DFT results

Task: estimate the r²SCAN0 result for HfSnS3Se (space group P3m1).
Answer: calculated maximum gap around the Fermi energy 2.203 eV and calculated energy gap between occupied and unoccupied states 2.203 eV

Task: estimate the HSE result for YSc2N3 (space group No. 71).
Answer: calculated VBM–CBM gap 0.97 eV

Q: What does PBE+D3 give for a 2D sheet of In2GaSe3 (remark: doubtful: it includes the strain energy of another functional's geometry)?
A: The heat of formation is -0.49 eV per atom.

Q: What does GGA-PBE give for IrRuRh3NiAl6 (space group Fmmm)?
A: The volumetric mass density is 8.533 g/cm³, the nearest-neighbor distance averaged over all atoms is 2.563 angstrom, the cell parameter a is 6.042 angstrom, the cell length b is 8.406 angstrom, the cell parameter along the c axis is 25.21 angstrom and the average nearest-neighbor distance around Ru (CN = 8) is 2.593 angstrom.

Task: estimate the HSE06@PBE result for the (100) surface of matlockite-type BaFI (space group P4/nmm) (6.9 Å film).
Answer: valence band maximum below the vacuum level 5.44 eV

Task: estimate the revPBE+D3(BJ) result for a 2D sheet of GeAsSe (space group No. 52) (1L) (remark: doubtful: it includes the strain energy of another functional's geometry).
Answer: heat of formation 0.03 eV per atom

Task: estimate the GGA-PBE result for the (11-20) surface of InAu2Bi (space group P-6m2) (4.4 Å film).
Answer: work function 4.04 eV

Task: estimate the GGA-PBE result for ordered ZrSn0.5Ge0.5O4 (space group No. 121).
Answer: effective mass of electrons 0.41 m0